DFT results

C13H17BrCl2N2OPtS [P-1, #2] by r2SCAN+rVV10 -> average Br Bader charge -0.09 e, average Cl Bader charge -0.57 e